Simulation summary

Q: What does r2SCAN+rVV10 give for iron replacing manganese in hexagonal Mn₂IrN (P6̄m2) (1/18 substitution) (remark: doubtful: it includes the strain energy of another functional's geometry)?
A: The substitution energy E_sub is 0.74 eV.

Q: What does MS-PBEl give for a (112̄0) slab of rhombohedral ordered In₀.₇₅Al₀.₂₅P (R3̄m) (d_slab = 3.8 Å)?
A: The CBM depth below vacuum is 4.46 eV.